Computed values

Task: estimate the r2SCAN+rVV10 result for BaSr3Ir intermetallic (Cmcm).
Answer: 450 nm reflectance 45 %, 550 nm reflectance 47 %, 633 nm reflectance 47 % and 650 nm reflectance 47 %